Simulation summary

According to r2SCAN meta-GGA, AlAg2BO4(123) (space group I-4, no. 82) (outermost layer O, subsurface Ag (out of AgO) and Ag, from the bulk band edges) has an E_vac − E_VBM of 5.25 eV.

At the r2SCAN meta-GGA level, La2SiO5(102) (space group P2_1/c, no. 14) (outermost layer 2 O, subsurface O, from the bulk band edges) shows an E_vac − E_VBM of 6.28 eV.

At the HSE06 hybrid DFT level, MgSiTeO6(10-10) (space group P-31c, no. 163) (outermost layer SiO2 (out of SiTeO2), subsurface 2 O, Te (out of SiTeO2) and 2 O, from the bulk band edges) shows an E_vac − E_VBM of 7.41 eV.

According to HSE06 hybrid DFT, GaYCa2Te5(010) (space group Cmc2_1, no. 36) (outermost layer Te, subsurface Te, from the bulk band edges) has an E_vac − E_VBM of 6.03 eV.

According to r2SCAN+rVV10, the (10-1) surface of C2H10F10N2Np2 (space group C2/c) (ending in F (out of H2F) over F, 2 H (out of H2F) and F, from the bulk band edges) has an E_vac − E_VBM of 6.26 eV.

At the HSE06 hybrid DFT level, Ga3Na4Ge3O12Br sodalite(110) (outermost layer half a layer of Na2O2Br, subsurface GaGe, from the bulk band edges) shows an E_vac − E_VBM of 8.01 eV.